Calculated properties

We ran r2SCAN on ruthenium at the coincidence-lattice interface between the (111) face of Rh and the (001) face of TiN (most stable site, one solute atom per 1.00 nm², matched at 16:11 surface cells, rotated by 4.3°, TiN strained by 2.4% and -0.8%) (remark: an idealized interface, with no sites tried inside the TiN) and found that its shortest Ru-Rh distance from the solute is 2.63 Å, its q_Bader of the Ru solute is 0.24 e and its Voronoi atomic volume of segregated Ru is 13.8 Å^3.